{"compound": "tetragonal ordered SrGa1.5Al2.5", "space_group": "P-4m2", "method": "GAM", "formation energy per atom [eV/atom]": 0.1}